DFT results

Ga3In3SeTe5 [Cm, monoclinic], two-dimensional structure, 2-layer / DFT (LDA) (remark: doubtful) / conduction band minimum below the vacuum level 3.94 eV